{"formula": "TaSi2C3", "sg": "Imm2", "xc": "BEEF-vdW", "density of states N(E) averaged over approximately E_F ± 0.2 eV [states/eV per atom]": 0.366}
{"formula": "Ti5W4", "sg": "P-3m1", "xc": "r²SCAN+SOC", "density of states N(E) averaged over approximately E_F ± 0.2 eV [states/eV per atom]": 1.247}
{"formula": "Nb6Cr", "sg": "C2/m", "case": "uniaxial ε_[100] = +1%, ε_⊥ = 0", "xc": "HSE12s", "density of states N(E) averaged over approximately E_F ± 0.2 eV [states/eV per atom]": 0.929, "E_strained − E_unstrained [meV/atom]": 1.251, "σ (uniaxial, tension positive) [GPa]": 2.583}
{"formula": "Ti4PtAg", "sg": "Cmmm", "xc": "HISS+SOC", "density of states N(E) averaged over approximately E_F ± 0.2 eV [states/eV per atom]": 0.457}
{"formula": "CaZnAuAl", "sg": "Cmc2_1", "xc": "rev-vdW-DF2", "density of states N(E) averaged over approximately E_F ± 0.2 eV [states/eV per atom]": 0.409}
{"formula": "LaPdSn", "sg": "P-62m", "xc": "PBEsol+U", "density of states N(E) averaged over approximately E_F ± 0.2 eV [states/eV per atom]": 0.297}
{"formula": "ZrCuPdAl", "sg": "F-43m", "case": "cell parameters taken from ZrIrPdAl", "xc": "HSE03", "density of states N(E) averaged over approximately E_F ± 0.2 eV [states/eV per atom]": 0.311, "average v_F [10⁵ m/s]": 5.267}
{"formula": "Ta4Cr3", "sg": "P6/mmm", "case": "+3.6% uniaxial strain along [0001]", "xc": "HISS+SOC", "density of states N(E) averaged over approximately E_F ± 0.2 eV [states/eV per atom]": 0.549, "E_strained − E_unstrained [meV/atom]": 20.34, "σ (uniaxial, tension positive) [GPa]": 11.80}
{"formula": "Nb2PdSi2", "sg": "Immm", "case": "+0.75% [100] uniaxial strain", "xc": "r²SCAN+rVV10", "density of states N(E) averaged over approximately E_F ± 0.2 eV [states/eV per atom]": 0.301, "E_strained − E_unstrained [meV/atom]": 0.601, "σ (uniaxial, tension positive) [GPa]": 1.777}
{"formula": "Ti2GeAsTe2", "sg": "P-4m2", "case": "on the lattice of Ti2SiAsTe2", "xc": "r²SCAN+D3(BJ)", "density of states N(E) averaged over approximately E_F ± 0.2 eV [states/eV per atom]": 0.343}
{"formula": "InGeTe2", "sg": "R-3m", "case": "+1% [1-100] uniaxial strain", "xc": "HSE", "density of states N(E) averaged over approximately E_F ± 0.2 eV [states/eV per atom]": 0.359, "average v_F [10⁵ m/s]": 8.510, "E_strained − E_unstrained [meV/atom]": 0.539, "σ (uniaxial, tension positive) [GPa]": 0.576}
{"formula": "Cu6In2N", "sg": "Fm-3m", "xc": "r²SCAN+D3(BJ)", "remark": "doubtful", "density of states N(E) averaged over approximately E_F ± 0.2 eV [states/eV per atom]": 0.458}
{"formula": "W4Pt", "sg": "R-3m", "case": "on the lattice of V4Pt", "xc": "rev-vdW-DF2", "density of states N(E) averaged over approximately E_F ± 0.2 eV [states/eV per atom]": 0.760}
{"formula": "NiCu7", "sg": "Fm-3m", "case": "cell parameters taken from PdCu7", "xc": "r²SCAN", "density of states N(E) averaged over approximately E_F ± 0.2 eV [states/eV per atom]": 0.320, "max. atomic spin moment m_s [Bohr magnetons]": 0.000}
{"formula": "dimolybdenum nitride", "sg": "P-31m", "case": "cell parameters taken from Nb2N", "xc": "rMS-RPBEl", "density of states N(E) averaged over approximately E_F ± 0.2 eV [states/eV per atom]": 0.689}
{"formula": "SrCaZnGa", "sg": "Amm2", "xc": "HSE", "density of states N(E) averaged over approximately E_F ± 0.2 eV [states/eV per atom]": 0.588, "average v_F [10⁵ m/s]": 4.660}